Computed values

When extra H atom at an interstitial site near the amorphous Al₂O₃/amorphous In₃GaZn₂O₈ interface (3.2 Å into the amorphous Al2O3 from interface 1, bonded to 1 O at charge +1, bonded to 3 Al at charge -1) is calculated with HSE06 (remark: one site in one model; a metastable level; this method missed its lab check), the thermodynamic charge-state transition energy (0/-1) measured from the valence band top of amorphous In₃GaZn₂O₈ is 2.23 eV, the (0/-1) charge transition level below the CBM of amorphous In₃GaZn₂O₈ is 0.04 eV, the thermodynamic charge-state transition energy (0/-1) measured from the valence band top of amorphous Al₂O₃ is 2.21 eV and the (0/-1) charge transition level below the CBM of amorphous Al₂O₃ is 3.23 eV.
We ran HISS on N_O with added H near the a-HfO₂/a-In₃GaZn₂O₈ interface (6.4 Å into the amorphous In3GaZn2O8 from interface 1) (remark: one site in one model; a metastable level in HSE06; the passivant doesn't stay bonded at the defect; the same calculation in HSE06 missed its lab check) and found that its thermodynamic charge-state transition energy (+1/0) measured from the valence band top of amorphous In₃GaZn₂O₈ is 1.56 eV.